Compound	Space group	Method	Remark	Result
CaAl2F8	C2/c	r2SCAN	-	energy spacing of the two uppermost valence bands 0.00 eV
Zn2Mg7Sr3	No. 166	r2SCAN	-	avg. Bader vol. (Sr) 24.0 Å3; avg. Bader vol. (Mg) 23.5 Å3; avg. Bader vol. (Zn) 47.5 Å3
N2H7VO5P	No. 4	r2SCAN+U+rVV10	-	elastic stiffness constant C44 20.4 GPa; elastic stiffness constant C55 26.9 GPa; elastic stiffness constant C66 32.0 GPa; elastic stiffness constant C15 2.5 GPa; elastic stiffness constant C25 5.4 GPa; elastic stiffness constant C35 7.2 GPa
NaBa4Al2B8O18Cl3	P42nm	HSE06	-	calculated energy band gap 6.09 eV
Ga8Ni3Ca3	No. 71	r2SCAN	-	worst-axis ρ0λ 29.6 ×10⁻¹⁶ Ω m²
SnCrYO6	No. 9	r2SCAN+U	-	Nv at 300 K 1.6e+20 cm⁻³; VB1–VB2 splitting in the spin channel of the VBM 0.01 eV; absolute VBM↑–VBM↓ separation 0.40 eV
C9H8Cl3NO2	P-1	r2SCAN+rVV10 shifted to the HSE06 gap	-	n∞ 1.77; high-frequency relative permittivity 3.15; 589 nm refractive index 1.82; Δn(λ → ∞) 0.341; Δn at 589 nm 0.393; Abbe number (νd) 23
Rh6Mo5V	No. 71	r2SCAN	-	worst-axis ρ0λ 8.03 ×10⁻¹⁶ Ω m²
CuNbHf	No. 129	r2SCAN	metallic, and in good metals electrons carry most of the heat	carrier thermal conductivity at 300 K according to the Wiedemann–Franz law 28 W/mK; ratio of bulk to shear moduli (K/G) 2.53; longitudinal elastic wave velocity (vl) 4.53 km s⁻¹; speed of sound (transverse waves) 2.30 km s⁻¹; mean sound speed 2.58 km s⁻¹; T_Debye 298 K; theoretical minimum κL 0.76 W/mK
Ba8SrIn2	Imm2	r2SCAN	-	ΔEf -0.18 eV per atom
Mg3Pd2Zn2Ga4	P-3m1	r2SCAN	-	optical absorption per unit volume of a small spherical particle in water between 400 and 700 nm 14 μm²/μm³; optical absorption per unit volume of a small spherical particle in water between 700 and 1350 nm 3.2 μm²/μm³
GaPdTeO6	No. 15	HSE06	-	calculated energy band gap 1.62 eV
InRhCa2Sr	No. 123	r2SCAN	-	magnetic moment on the strontium atom 0.14 μB; magnetic moment on the rhodium atom 0.13 μB
RuMgAs	No. 189	r2SCAN	-	bare Drude plasma energy 2.92 eV; minimum unscreened plasma energy over polarizations 1.91 eV; position of the lowest plasmon resonance 19.44 eV; solar absorptivity of the opaque material 47 %; visible transmittance T_vis at a film thickness of 10 nm 30 %; spectral width of the indefinite-permittivity range 0.08 eV
WCs3F7	No. 127	r2SCAN+U shifted to the HSE06 gap	-	n∞ 1.57; high-frequency relative permittivity 2.47; 589 nm refractive index 1.59; Δn(λ → ∞) 0.002; Δn at 589 nm 0.003; threshold energy for direct absorption of 1 per micrometer 5.94 eV
NbCa3O6	No. 148	r2SCAN	-	plasma frequency 0.92 eV; r.m.s. Fermi speed 0.74 ×10⁵ m/s; electrical resistivity times electron MFP 45.2 ×10⁻¹⁶ Ω m²; minimum plasma frequency 0.80 eV; maximum plasma energy ħω_p 0.97 eV; resistivity–mean free path product along the best axis 41.0 ×10⁻¹⁶ Ω m²
strontium metavanadate	No. 21	HSE06	-	calculated minimum direct energy gap 4.45 eV; calculated E_gap with SO coupling 4.37 eV
C2H5N4O3PZn	P21/c	r2SCAN+rVV10	-	mh* (DOS) 12 mₑ; Nv at 300 K 1.1e+21 cm⁻³; energy spacing of the two uppermost valence bands 0.00 eV
Ti8Si2C3N3	No. 164	r2SCAN	-	450 nm reflectance 47 %; 550 nm reflectance 57 %; 633 nm reflectance 62 %; 650 nm reflectance 61 %
NiFr2I5	No. 107	r2SCAN+U+rVV10	-	energy above the convex hull 90 meV/atom; ρ_calc 5.19 g/cm^3; formation energy per atom including spin-orbit coupling -0.900 eV per atom
AlGa2	No. 12	r2SCAN	-	450 nm reflectance 89 %; 550 nm reflectance 84 %; 633 nm reflectance 85 %; 650 nm reflectance 86 %
RuCr2Sr6O12	No. 2	r2SCAN+U	-	elastic stiffness constant C24 7.4 GPa; elastic stiffness constant C25 -2.8 GPa; elastic stiffness constant C26 0.4 GPa; elastic stiffness constant C34 -6.1 GPa; elastic stiffness constant C35 -1.4 GPa; elastic stiffness constant C36 1.2 GPa
Sn3Pt4PdCa2	No. 115	r2SCAN	-	density of states at the Fermi level 0.35 per eV per atom
GaPtPr	No. 62	r2SCAN	-	CIE L* 76; a* (CIELAB colour) 3; CIELAB b* 5; C*ab 6
LaSrBa2O4	No. 10	r2SCAN	-	elastic stiffness constant C46 4.7 GPa
VNi3Te2Se2	No. 35	HSE06	-	largest unsigned sphere-projected magnetic moment among nickel sites 0.96 μB; largest unsigned sphere-projected magnetic moment among vanadium sites 0.14 μB
HfAg2Tl2Se4	No. 12	r2SCAN+rVV10	-	electron effective mass along [010] 0.18 mₑ; electron effective mass at 4° from [10−1] 0.46 mₑ; effective electron mass at 25° to the ab-plane normal 1.4 mₑ
MnKAs	No. 129	r2SCAN+rVV10	-	electron DOS mass mde 3.5 mₑ; Nc at 300 K 1.7e+20 cm⁻³; energy offset of the next same-spin conduction band 0.00 eV; effective mass of a hole (m*h) 0.74 mₑ; mh* (DOS) 2.8 mₑ; Nv at 300 K 1.2e+20 cm⁻³
K2CaSnSe4	I-42m	r2SCAN+rVV10	-	Se 4p-band center vs. VBM (occupied states) -1.28 eV
YAgIn2	I4/mmm	r2SCAN	-	interband contribution to ε2 at 0.5 eV 54; interband contribution to ε2 at 0.75 eV 51; interband contribution to ε2 at 1 eV 52; interband contribution to ε2 at 1.25 eV 46; interband contribution to ε2 at 1.5 eV 31; interband contribution to ε2 at 2 eV 22
Sc6BTe5	C2/m	r2SCAN	-	atomic volume 24.1 Å3/atom
Zn2IrMn	No. 139	r2SCAN	-	mean ε2 over 800–2500 nm (interband only, no Drude term) 13